{"formula": "short-circuited Ru(0001)/Hf0.5Zr0.5O2(111)/Ru(0001) capacitor with a polar Pca2_1 film", "case": "6 cation planes thick, ordered alloy, hcp Ru strained to fit the film, abrupt single-domain model, polarization counted from cubic fluorite, with Al in place of all the outermost cations and 1/2 O removed for each outermost cation at its top interface, polarized away from the top interface, planes counted from the interface that the polarization points away from", "xc": "r2SCAN+rVV10", "remark": "not checked against measurements", "out-of-plane polar cation–anion displacement δz in cation plane 2 [angstrom]": 0.18, "out-of-plane polar cation–anion displacement δz in cation plane 3 [angstrom]": 0.18, "out-of-plane polar cation–anion displacement δz in cation plane 4 [angstrom]": 0.18, "out-of-plane polar cation–anion displacement δz in cation plane 5 [angstrom]": 0.17, "out-of-plane polar cation–anion displacement δz in cation plane 6 [angstrom]": 0.22}